compound; case; functional; remark; result
non-crystalline In-Zn oxide of metal composition In:Zn = 2:1; In atom (bonded to 6 O at 2.07 to 2.46 Å), defect-free, quenched sample 6; HSE06 on r2SCAN geometries; "such values missed their lab check, which had only other elements; a learned potential made the glass"; QCC C_Q for In-115 242 MHz
amorphous mixed oxide of indium, gallium and zinc in the atomic proportions 5:1:6; "In atom (neighbours O at 2.11, 2.11, 2.12, 2.18 and 2.18 Å; nearest metal Zn at 3.02 Å; 2.19 Å from the defect) at an O vacancy (charge +2; the missing O was bonded to 2 In and 2 Zn; nearest metals Zn at 2.1 Å, In at 2.2 Å, In at 2.3 Å, Zn at 2.4 Å and Zn at 3.2 Å)"; LAK on r2SCAN geometries; "such values missed their lab check, which had only other elements; a learned potential made the glass"; "QCC C_Q for In-115 239 MHz; η (EFG) 0.67"
non-crystalline In-Ga oxide of metal composition In:Ga = 3:1; "In atom (with a share of the trapped electrons; neighbours O at 2.11, 2.13, 2.16 and 2.40 Å; nearest metal In at 2.86 Å; 1.75 Å from the defect) at an O vacancy with one H 3.2 Å away (charge -1; as H on metal; the missing O was bonded to 4 In; the metals nearest to the vacant site are In at 1.8 Å, In at 1.8 Å, In at 2.4 Å, In at 3.8 Å and In at 3.8 Å)"; HSE06 on r2SCAN geometries; "such values missed their lab check, which had only other elements; a learned potential made the glass; metals trap two of the electrons, and in HSE06 such forms are almost never as stable as charge +1"; "QCC C_Q for In-115 -348 MHz; η (EFG) 0.68"
amorphous mixed oxide of indium, gallium and zinc in the atomic proportions 3:2:1; "In atom (with a share of the trapped electrons; neighbours O at 2.11, 2.12, 2.21, 2.48 and 2.48 Å; nearest metal In at 3.02 Å; 4.49 Å from the defect) at an O vacancy holding one H (charge -1; as H on metal; the missing O was bonded to 2 In, 1 Ga and 1 Zn; nearest metals Zn at 1.8 Å, Ga at 2.0 Å, In at 2.2 Å, In at 2.6 Å and In at 3.3 Å)"; LAK on r2SCAN geometries; "such values missed their lab check, which had only other elements; a learned potential made the glass; it may ionize in a larger cell; metals trap two of the electrons, and in HSE06 such forms are almost never as stable as charge +1; includes a lasting rearrangement of the glass; the sign means little, as η is near 1"; "QCC C_Q for In-115 184 MHz; η (EFG) 0.94"
non-crystalline In-Ga oxide of metal composition In:Ga = 1:2; "In atom (neighbours O at 2.01, 2.13, 2.14, 2.18 and 2.53 Å; nearest metal Ga at 3.06 Å; 3.88 Å from the defect) at an O vacancy (charge +2; the missing O was bonded to 2 In and 2 Ga; nearest metals In at 2.0 Å, Ga at 2.3 Å, Ga at 2.4 Å, In at 2.5 Å and In at 3.5 Å)"; LAK on r2SCAN geometries; "such values missed their lab check, which had only other elements; a learned potential made the glass"; "QCC C_Q for In-115 -356 MHz; η (EFG) 0.32"
non-crystalline In-Zn oxide of metal composition In:Zn = 1:1; In atom (bonded to 6 O at 2.10 to 2.27 Å), defect-free, quenched sample 5; HSE06 on r2SCAN geometries; "such values missed their lab check, which had only other elements; a learned potential made the glass"; QCC C_Q for In-115 -122 MHz
amorphous mixed oxide of indium, gallium and zinc in the atomic proportions 4:2:3; "In atom (bonded to 6 O; 2.52 Å from the defect) at an O vacancy with one H 2.2 Å away (charge -1; as H on metal; the missing O was bonded to 2 In and 2 Ga; the metals nearest to the vacant site are In at 1.5 Å, Zn at 1.7 Å, In at 2.3 Å, Ga at 2.8 Å and Ga at 3.7 Å)"; HSE06 on r2SCAN geometries; "such values missed their lab check, which had only other elements; a learned potential made the glass; metals trap two of the electrons, and in HSE06 such forms are almost never as stable as charge +1"; QCC C_Q for In-115 -146 MHz
non-crystalline In-Zn oxide of metal composition In:Zn = 5:1; "In atom (with a share of the trapped electrons; neighbours O at 2.13, 2.18, 2.29 and 2.38 Å; nearest metal In at 2.83 Å; 3.25 Å from the defect) at interstitial H (charge -1; as a hydroxyl; nearest metals In at 2.4 Å, Zn at 2.5 Å, In at 2.7 Å, In at 2.9 Å and In at 2.9 Å)"; HSE06 on r2SCAN geometries; "such values missed their lab check, which had only other elements; a learned potential made the glass; it may ionize in a larger cell; metals trap two of the electrons, and in HSE06 such forms are almost never as stable as charge +1"; "QCC C_Q for In-115 -321 MHz; η (EFG) 0.83"